Calculated properties

When the gas-phase dissociative ionization e⁻ + SiHMeCl2 → SiHMeCl + Cl⁺ + 2 e⁻ is calculated with B2GP-PLYP-D3(BJ)//ωB97X-D3(BJ) (remark: not checked against measurements), the thermochemical threshold energy at 0 K is 17.66 eV. When the gas-phase dissociative electron attachment e⁻ + CBr2 → CBr⁻ + Br is calculated with CCSD(T)//ωB97X-D3(BJ) (remark: not checked against measurements), the thermochemical threshold energy at 0 K is 1.19 eV. We ran ωB97M-V//ωB97X-D3(BJ) on the gas-phase dissociative electron attachment e⁻ + SiMe(NMe2)3 → Si(NMe2)3 + CH3⁻ (remark: not checked against measurements) and found that its thermochemical threshold energy at 0 K is 3.99 eV. We ran B2GP-PLYP-D3(BJ)//ωB97X-D3(BJ) on the gas-phase dissociative ionization e⁻ + WCl2(NH2) → WCl(NH2) + Cl⁺ + 2 e⁻ (remark: not checked against measurements; a ground state's spin is unsure) and found that its thermochemical threshold energy at 0 K is 17.56 eV. We ran r²SCAN-D4//ωB97X-D3(BJ) on the gas-phase dissociative ionization e⁻ + MgH(NMe2) → MgH⁺ + NMe2 + 2 e⁻ (remark: not checked against measurements) and found that its thermochemical threshold energy at 0 K is 9.71 eV. When the gas-phase dissociative electron attachment e⁻ + MoCl2(PMe3)2 → MoCl2(PMe3)⁻ + PMe3 is calculated with PBE0-D3(BJ)//ωB97X-D3(BJ) (remark: not checked against measurements; a ground state's spin is unsure), the thermochemical threshold energy at 0 K is 0.74 eV. When the MoO⁺ + Cl + 2e⁻ channel in electron ionization of gaseous MoOCl is calculated with B2GP-PLYP-D3(BJ)//ωB97X-D3(BJ) (remark: not checked against measurements; a ground state's spin is unsure), the thermochemical threshold energy at 0 K is 12.18 eV. When the gas-phase dissociative ionization e⁻ + TaEtCl4 → TaCl4⁺ + C2H5 + 2 e⁻ is calculated with B2GP-PLYP-D3(BJ)//ωB97X-D3(BJ) (remark: not checked against measurements), the thermochemical threshold energy at 0 K is 9.34 eV. When the gas-phase ion-pair formation e⁻ + TiCpH → TiH⁺ + Cp⁻ + e⁻ is calculated with CCSD(T)//ωB97X-D3(BJ) (remark: not checked against measurements), the thermochemical threshold energy at 0 K is 9.45 eV. When Br⁻ production by DEA to gas-phase RhBr(CO) with Rh(CO) as the neutral fragment is calculated with r²SCAN-D4//ωB97X-D3(BJ) (remark: not checked against measurements), the thermochemical threshold energy at 0 K is -0.31 eV. When the gas-phase ion-pair formation e⁻ + HNEt2 → NHEt⁺ (rearranged) + C2H5⁻ + e⁻ (parent molecule: diethylamine) is calculated with r²SCAN-D4//ωB97X-D3(BJ) (remark: not checked against measurements), the thermochemical threshold energy at 0 K is 8.96 eV. We ran CCSD(T)//ωB97X-D3(BJ) on the gas-phase dissociative electron attachment e⁻ + GaMe2(vinyl) → GaMe2 + C2H3⁻ (remark: not checked against measurements) and found that its thermochemical threshold energy at 0 K is 3.01 eV. When the gas-phase dissociative electron attachment e⁻ + SiH2(NHtBu) → SiH(NHtBu) + H⁻ is calculated with ωB97M-V//ωB97X-D3(BJ) (remark: not checked against measurements), the thermochemical threshold energy at 0 K is 1.26 eV. We ran PBE0-D3(BJ)//ωB97X-D3(BJ) on the reaction MoH(CO)₅(g) + e⁻ → Mo(CO)₅⁺(g) + H⁻(g) + e⁻ (remark: not checked against measurements) and found that its thermochemical threshold energy at 0 K is 9.21 eV. We ran ωB97M-V//ωB97X-D3(BJ) on the gas-phase dissociative ionization e⁻ + YHEt2 → YEt2⁺ + H + 2 e⁻ (remark: not checked against measurements) and found that its thermochemical threshold energy at 0 K is 8.29 eV. We ran r²SCAN-D4//ωB97X-D3(BJ) on the gas-phase dissociative electron attachment e⁻ + Sb(OEt)3 → Sb(OEt)2 + OEt⁻ (remark: not checked against measurements) and found that its thermochemical threshold energy at 0 K is 1.54 eV. We ran r²SCAN-D4//ωB97X-D3(BJ) on dissociative ionization of gaseous RuCl₂Br₂ into RuClBr₂ + Cl⁺ + 2 e⁻ by electron impact (remark: not checked against measurements) and found that its thermochemical threshold energy at 0 K is 15.68 eV. We ran CCSD(T)//ωB97X-D3(BJ) on the gas-phase dissociative ionization e⁻ + B(GeH3)Cl2 → BCl2 + GeH3⁺ + 2 e⁻ (remark: not checked against measurements) and found that its thermochemical threshold energy at 0 K is 11.46 eV. We ran ωB97M-V//ωB97X-D3(BJ) on the gas-phase dissociative electron attachment e⁻ + SiH3(NSi2H6) → SiH3⁻ + NSi2H6 (remark: not checked against measurements) and found that its thermochemical threshold energy at 0 K is 3.23 eV. When the gas-phase dissociative electron attachment e⁻ + TiCl3(OtBu) → TiCl2(OtBu) + Cl⁻ is calculated with ωB97M-V//ωB97X-D3(BJ) (remark: not checked against measurements), the thermochemical threshold energy at 0 K is 0.25 eV. When dissociative ionization of gaseous AlH(OH)₂ into Al(OH)₂ + H⁺ + 2 e⁻ by electron impact is calculated with CCSD(T)//ωB97X-D3(BJ) (remark: not checked against measurements), the thermochemical threshold energy at 0 K is 17.28 eV. We ran B2GP-PLYP-D3(BJ)//ωB97X-D3(BJ) on the gas-phase dissociative ionization e⁻ + Cu(NEt2) → Cu⁺ + NEt2 + 2 e⁻ (remark: not checked against measurements) and found that its thermochemical threshold energy at 0 K is 9.86 eV. When the electron-induced heterolytic dissociation BCl₃(OH₂) → BCl₃⁻ + H₂O⁺ in the gas phase is calculated with CCSD(T)//ωB97X-D3(BJ) (remark: not checked against measurements), the thermochemical threshold energy at 0 K is 12.24 eV. When the FeF(CO)₃⁺ + F + 2e⁻ channel in electron ionization of gaseous FeF₂(CO)₃ is calculated with B2GP-PLYP-D3(BJ)//ωB97X-D3(BJ) (remark: not checked against measurements), the thermochemical threshold energy at 0 K is 11.51 eV.